Calculated properties

compound & symmetry & functional & calculated minimum vertical band gap [eV] \\
\hline
ordered Sc$_{0.75}$Al$_{0.25}$N & C2/m & AM05 & 1.254 \\